Simulation summary

With DFT-LDA, we obtain for Zn substituting for Pd (site 1 of 3) in Sr2Pd4CuGa3 [P-4m2] (25% Zn) an average DOS within approximately ±0.4 eV of the Fermi level of 0.462 states/eV per atom.
With DFT (PBEsol), we obtain for tantalum niobium tin oxide (TaNbSnO₆) [Cm] a ΔH_f of -2.44 eV per atom.
Calculations on magnesium vanadium iodide (MgVI₄) [P2/m] with r2SCAN+D3(BJ) yield a cell volume per atom of 33.3 A^3/atom.
With DFT (PBEsol), we obtain for iridium platinum germanide (Ir₂PtGe₄) [C2/m] an average DOS within approximately ±0.2 eV of the Fermi level of 0.278 states/eV per atom.